Simulation summary

According to DFT-HSE06, Ba substituting for Cs in tetragonal CaCs$_{2}$F$_{4}$ [I4/mmm] (1 in 10) (remark: doubtful: it includes the strain energy of another functional's geometry) has a substitution energy E$_{sub}$ of 0.9 eV.
According to SevenNet-0 (machine-learned potential), Zr substituting for Nb (site 1 of 2) in hexagonal AlZnNb$_{4}$C$_{2}$ [P$\bar{6}$m2] (1 in 16) has a substitution energy E$_{sub}$ of -0.3 eV.
According to DFT-r2SCAN, W substituting for Ti in tetragonal InPt$_{9}$Ti$_{2}$ [P4/mmm] (1 in 4) has a substitution energy E$_{sub}$ of 3.1 eV.
According to DFT-PBEsol, Cu substituting for Pt (4-fold site) in Y2Pt3ZnGa4 [C222] (1 in 9) has a substitution energy E$_{sub}$ of 1.3 eV.